{"compound": "BiSbSe3", "system": "ultrathin sheet", "method": "MACE-MPA-0 (machine-learned potential)", "energy of formation [eV per atom]": -0.35}
{"compound": "Zr2CN", "space_group": "Fd-3m, #227", "method": "LDA", "remark": "doubtful: it includes the strain energy of another functional's geometry", "energy of formation [eV per atom]": -1.60}
{"compound": "MgAl", "space_group": "R-3m, #166", "method": "WC", "energy of formation [eV per atom]": 0.03}
{"compound": "gallium phosphide (GaP)", "method": "PBE+D3(BJ)", "energy of formation [eV per atom]": -0.45, "experiment": "formation enthalpy -24.4 kcal/mol (sphalerite, 298 K, dissociation pressure)"}
{"compound": "HfTaN", "space_group": "Pmn2_1, #31", "system": "Pmn21 ordering, 42% unlike pairs", "method": "LAK", "remark": "doubtful: it includes the strain energy of another functional's geometry", "energy of formation [eV per atom]": -1.12}
{"compound": "Ta2I2F11", "space_group": "C2, #5", "method": "rev-vdW-DF2", "energy of formation [eV per atom]": -2.79}
{"compound": "TiSi5C6", "space_group": "P3m1, #156", "method": "SevenNet-0 (machine-learned potential)", "energy of formation [eV per atom]": -0.27}
{"compound": "titanium difluoride (TiF2)", "space_group": "Fm-3m, #225", "method": "SevenNet-l3i5 (machine-learned potential)", "energy of formation [eV per atom]": -2.78}